Calculated properties

Ba2Pb (Pnma)
functional: PET-OMat-S (machine-learned potential)
cell volume per atom: 46.3 Å³ per atom

ZnGa2SnN4 (Pmm2)
functional: MACE-MPA-0 (machine-learned potential)
cell volume per atom: 12.9 Å³ per atom

YNbN2 (P6_3/mmc)
functional: GGA-PBEsol
cell volume per atom: 11.9 Å³ per atom

HfZrVN3 (Imm2)
functional: r2SCAN meta-GGA
cell volume per atom: 11.2 Å³ per atom